## MgAl2TeS6 in C2/c
r²SCAN results
constant-volume specific heat (Cv, 298 K): 0.548 J g⁻¹ K⁻¹

## Dy2O3 in Ia-3
r²SCAN results
constant-volume specific heat (Cv, 298 K): 0.272 J g⁻¹ K⁻¹

## 1:2 ordered perovskite Ba3NiNb2O9
r2SCAN+U results
constant-volume specific heat (Cv, 298 K): 0.380 J g⁻¹ K⁻¹

## monoclinic KClO3 in P21/m
r²SCAN results
constant-volume specific heat (Cv, 298 K): 0.759 J g⁻¹ K⁻¹

## Mg7NiSi4O16 in P-1
r2SCAN+U results
constant-volume specific heat (Cv, 298 K): 0.786 J g⁻¹ K⁻¹

## Sr4N2HBr in R-3m
r²SCAN results
constant-volume specific heat (Cv, 298 K): 0.380 J g⁻¹ K⁻¹

## kyanite-type Al2GeO5
r²SCAN results
constant-volume specific heat (Cv, 298 K): 0.629 J g⁻¹ K⁻¹

## Fr2LiBiBr6 in Fm-3m
r2SCAN+rVV10 results
constant-volume specific heat (Cv, 298 K): 0.214 J g⁻¹ K⁻¹

## HgBeSe2 in I-42d
r²SCAN results
constant-volume specific heat (Cv, 298 K): 0.243 J g⁻¹ K⁻¹

## Cs2NaC6N9 in P63/m
r²SCAN results
constant-volume specific heat (Cv, 298 K): 0.622 J g⁻¹ K⁻¹

## Ag2P2O7 in C2/c
r²SCAN results
constant-volume specific heat (Cv, 298 K): 0.477 J g⁻¹ K⁻¹

## 2H delafossite CuAlO2
r²SCAN results
constant-volume specific heat (Cv, 298 K): 0.571 J g⁻¹ K⁻¹

## Be2SnSiP4 in I-4
r²SCAN results
constant-volume specific heat (Cv, 298 K): 0.541 J g⁻¹ K⁻¹

## SrVO3 in P21/m
r2SCAN+U results
constant-volume specific heat (Cv, 298 K): 0.518 J g⁻¹ K⁻¹

## MgHgSeS in R3m
r2SCAN+rVV10 results
constant-volume specific heat (Cv, 298 K): 0.276 J g⁻¹ K⁻¹

## Na3LiP2O7 in C2221
r²SCAN results
constant-volume specific heat (Cv, 298 K): 0.902 J g⁻¹ K⁻¹

## Sr2GeAsN in P21/m
r²SCAN results
constant-volume specific heat (Cv, 298 K): 0.338 J g⁻¹ K⁻¹

## Ca4O3F2 in C2/m
r²SCAN results
constant-volume specific heat (Cv, 298 K): 0.773 J g⁻¹ K⁻¹

## NiRhF6 in R-3
r2SCAN+U results
constant-volume specific heat (Cv, 298 K): 0.589 J g⁻¹ K⁻¹

## Rb2MnP2S6 in P21/c
r2SCAN+rVV10 results
constant-volume specific heat (Cv, 298 K): 0.500 J g⁻¹ K⁻¹

## RbAuCl4 in C2/c
r2SCAN+rVV10 results
constant-volume specific heat (Cv, 298 K): 0.331 J g⁻¹ K⁻¹

## vacancy-ordered double perovskite Cs2TeI6
r2SCAN+rVV10 results
constant-volume specific heat (Cv, 298 K): 0.192 J g⁻¹ K⁻¹

## Mg6MnO8 in Fm-3m
r2SCAN+U results
constant-volume specific heat (Cv, 298 K): 0.820 J g⁻¹ K⁻¹

## Sr2Cr3O8 in P-1
r2SCAN+U results
constant-volume specific heat (Cv, 298 K): 0.534 J g⁻¹ K⁻¹

## Ba2V2O7 in P-1
r²SCAN results
constant-volume specific heat (Cv, 298 K): 0.429 J g⁻¹ K⁻¹

## Sr3Ga2O6 in I4/mmm
r²SCAN results
constant-volume specific heat (Cv, 298 K): 0.457 J g⁻¹ K⁻¹

## Ba2(C3O3N3)(OCN) in P-1
r²SCAN results
constant-volume specific heat (Cv, 298 K): 0.467 J g⁻¹ K⁻¹

## SrCaAuBi in F-43m
r2SCAN+rVV10 results
constant-volume specific heat (Cv, 298 K): 0.183 J g⁻¹ K⁻¹

## La2O2(CN2) in P-3m1
r²SCAN results
constant-volume specific heat (Cv, 298 K): 0.379 J g⁻¹ K⁻¹

## NaY(SO4)2 in P21/m
r²SCAN results
constant-volume specific heat (Cv, 298 K): 0.649 J g⁻¹ K⁻¹

## stibioclaudetite (SbAsO3) in P21/c
r2SCAN+rVV10 results
constant-volume specific heat (Cv, 298 K): 0.396 J g⁻¹ K⁻¹

## BaAg2SnF8 in P2/m
r²SCAN results
constant-volume specific heat (Cv, 298 K): 0.425 J g⁻¹ K⁻¹